First-principles data

compound	space group	theory	remark	magnetization M [μ_B/atom]
Zn7FeGaO10	R3m	r2SCAN+U	-	0.0
Cu2MoTe5	P1	r2SCAN+rVV10	-	0.0
CuCoF3	P21/m	r2SCAN+U	the magnetic order is undecided	0.6
TiSe2 (titanium(IV) selenide)	R-3c	r2SCAN+rVV10	-	0.0
Bi2HgSe4	R-3m	r2SCAN+D4	-	0.0
NiMoO3	Pnma	r2SCAN+U	-	0.0
MnTiTe2	R-3m	r²SCAN	-	0.0
Hg3Cd2Te5	P3221	r²SCAN	-	0.0
InC	Pcc2	r2SCAN+rVV10	-	0.0
MgSi3	P-3	r²SCAN	-	0.0
Sr2CdO3	P-3m1	r2SCAN+rVV10	-	0.0
Ba2SnO3	P21/c	r2SCAN+rVV10	-	0.0
BaYCuFeO5	I4/mmm	r2SCAN+U	-	0.0
Mg2IrO4	Pbam	r²SCAN	the magnetic order is undecided	0.1
YMg2O2(PO4)	P-1	r2SCAN+rVV10	-	0.0
NaZnAl2N3	P21/c	r²SCAN	-	0.0